Simulation summary

Q: What does SCAN give for hexagonal TiCoSi (#189) (-3% (0001) biaxial strain)?
A: The near-Fermi-level density of states (DOS, window half-width ≈ 0.2 eV) is 0.521 states/eV per atom.

Task: estimate the DFT (PBE) result for rhombohedral ordered In₀.₅Al₀.₅P₀.₅Sb₀.₅ (#160) (-1% (0001) biaxial strain).
Answer: near-Fermi-level density of states (DOS, window half-width ≈ 0.2 eV) 0.101 states/eV per atom, ΔE vs. the undeformed cell 1.881 meV per atom and average in-plane normal stress (+ tensile, − compressive) -1.033 GPa

Q: What does DFT (PBEsol) give for trigonal Pb₃SiC₂ (#156) (at 0.5 GPa)?
A: The near-Fermi-level density of states (DOS, window half-width ≈ 0.2 eV) is 0.287 states/eV per atom.

Q: What does PBE+D3(BJ) give for monoclinic TaSnS₂Se₂ (#12)?
A: The near-Fermi-level density of states (DOS, window half-width ≈ 0.2 eV) is 0.341 states/eV per atom.